Simulation summary

PBEsol run on bare Mo(110), band of the antisymmetric C-H stretch of CH3 bonded to Mo and Si (2 modes per cell) at the reacting site before the step F* + SiMe3* → SiMe3F (earlier: SiMe3F dissociates at its bond to F), 1.1 nm² cell (remark: not checked against measurements) finished: surface-normal component of the infrared intensity per cell = 0.0 km/mol
optB88-vdW//rev-vdW-DF2 run on adsorbed CH3OH on the Al-terminated ZrAl3(110) slab in the D0₂₃ structure (remark: the same calculation in rev-vdW-DF2 missed its lab check on binding energies) finished: harmonic Gibbs free energy of adsorption at 10 Pa and 200 °C = 0.38 eV, harmonic Gibbs free energy of adsorption at 10 Pa and 300 °C = 0.61 eV, harmonic Gibbs free energy of adsorption at 10 Pa and 400 °C = 0.84 eV